Simulation summary

Formula; Symmetry; Case; Functional; Remark; Result
LaDyO2Cl2; P4mm; (100) surface; r2SCAN+rVV10; -; γ_surf 1.01 J/m^2
Zn8Ga4TaSb3N16; P1; (2-10) surface; r²SCAN; may be polar; γ_surf 1.39 J/m^2
KBa7V4O16TeI; Cm; -; r²SCAN; -; formation energy per atom -2.92 eV per atom
Mo1 O8 Sb2; P2_1; -; r²SCAN; -; formation energy per atom -1.63 eV per atom
Lu1 Ni8 Pd10 Sc1 Ti4; P4/mmm; -; r²SCAN; -; "elastic shear modulus 85 GPa; modulus of elasticity in tension 220 GPa"
Bi1 Cu1 F8; P2_1/c; (001)-oriented surface; HSE06, as a correction to r2SCAN+rVV10; -; "E_vac − E_VBM (HSE06) 12.26 eV; E_vac − E_CBM (HSE06, most stable face) 8.72 eV"
Al13 Ti7; Pmmm; -; r²SCAN; -; bulk modulus B0 117 GPa
As17 Nb24 S10; Cm; -; r²SCAN; -; "ΔE vs. competing phases 30 meV/atom; total density of states (TDOS) at EF 0.18 per eV per atom"
Ge1 Sc2 Se4; R-3m; -; DD-RSH-CAM with spin-orbit coupling; -; calculated bandgap 1.72 eV
LiBa3BiTe2; Cmce; interstitial H; r2SCAN+rVV10, against HSE06's band edges; -; "donor transition level below the conduction band minimum 0.66 eV; acceptor ionization energy 0.15 eV; ionization energy of the deepest defect level, measured from the nearer band edge 0.15 eV; E_f(H_i⁺, EF = E_VBM) 0.93 eV"
As1 Ge1 O7 Sb1; P-1; -; r2SCAN+rVV10; -; "ρ 4.49 g cm⁻³; cohesive energy per atom 4.52 eV per atom"
Br6 Cd2 Pb1; R-3m; -; r2SCAN+rVV10; -; net magnetization 0.00 μB per atom
Mg16 S1 Te31 Zn16; Cmm2; (010)-oriented surface; r²SCAN; -; γ_surf 0.34 J/m^2
Ba3 Sn2 Te6; R-3c; H_i defect; r2SCAN, against HSE06's band edges; -; "acceptor ionization energy 0.81 eV; ionization energy of the deepest defect level, measured from the nearer band edge 0.63 eV; E_f(H_i⁺, EF = E_VBM) 0.84 eV"
F6 Ni4 O1; P-1; -; r2SCAN+U; -; net magnetization 0.00 μB per atom
Ge1 Mo1 Nb2; P4_2/mmc; H_i defect; r²SCAN; -; change in the cell's net magnetic moment due to a single hydrogen interstitial 0.00 μB